First-principles data

Within transition-state theory on PBEsol with r²SCAN+rVV10's prefactor, a Cu self-adatom on Cu(111) with 25 at.% Ag in the outermost layer (remark: not checked against measurements; the added element's arrangement is assumed; the prefactor is assumed, and may be tenfold off) is found to have a per-path rate constant for adatom exchange with a surface atom at 25 °C of 1.7e-06 s⁻¹, a per-path rate constant for adatom exchange with a surface atom at 100 °C of 0.0081 s⁻¹, a per-path rate constant for adatom exchange with a surface atom at 250 °C of 130 s⁻¹ and a per-path rate constant for adatom exchange with a surface atom at 400 °C of 27000 s⁻¹.